Computed values

Compound & Space group & Method & Remark & net magnetization [Bohr magnetons per atom] \\
\hline
Ni7Zn4Te2 & P4mm & r2SCAN & the magnetic order is undecided & 0.0 \\
Bi$_2$HgO$_4$ & P2$_1$/c, no. 14 & r2SCAN+D4 & - & 0.0 \\
Mg$_2$Ni$_2$Ta$_2$O$_9$ & P-3c1, no. 165 & r2SCAN+U & - & 0.0 \\
Ta4NbRe5 & Pm & r2SCAN & - & 0.0 \\
KAcONH & R3m, no. 160 & r2SCAN & - & 0.0 \\
MgHfO$_3$ & P6$_3$cm, no. 185 & r2SCAN & - & 0.0 \\
Zr3O & P63/mmc & r2SCAN & - & 0.0 \\
TiGeO$_4$ & Cmcm, no. 63 & r2SCAN & - & 0.0 \\